Y6AgSe4 (Cmcm) by r2SCAN+rVV10 -> shortest Y–Se bond length 2.80 Å, shortest Ag–Y bond length 3.01 Å